Simulation summary

crystal & space group & system & theory & result \\
\hline
rhombohedral YCo$_{2}$Ni & R-3m, rhombohedral & - & r²SCAN + spin-orbit coupling & magnetocrystalline anisotropy coefficient 1.42 MJ/m³; magnetic anisotropy energy (MAE) 0.26 meV per magnetic atom \\
triclinic GeAt$_{4}$O$_{12}$ & P-1, triclinic & substitutional Ni impurity at the At site (Ni$_\text{At}$), 2i, frac. coords. 0.01 0.72 0.33, atomic μ fixed by the host's decomposition phases & r²SCAN with HSE06 band edges & formation energy (E$_{F}$ = E$_{g}$/2) 2.72 eV \\